{"formula": "WMoS2Se2", "sg": "#187", "case": "neutral missing Mo atom, 24 atoms/cell", "xc": "PBE+D3(BJ)", "remark": "doubtful: the moment doesn't fit the electron count, so bands are partly filled on this k-mesh", "calculated gap between filled and empty levels [eV]": 0.000}
{"formula": "Ga3AlAs3Sb", "sg": "#156", "case": "Sn atom occupying a Ga lattice site (site 3 of 3), 1 out of 12", "xc": "GGA-PBE", "remark": "doubtful", "substitution energy [eV]": 1.0}
{"formula": "Sn3PtSe8", "sg": "#164", "case": "neutral missing Se atom (site 4 of 4), 36-atom cell, chemical potentials of the pure elements", "xc": "LDA", "remark": "doubtful: it includes the strain energy of another functional's geometry", "defect formation energy [eV]": 1.2}
{"formula": "Hf2ZrN2", "sg": "#166", "xc": "GGA-PBEsol", "density of states within about 0.4 eV of the Fermi level [states/eV per atom]": 0.429}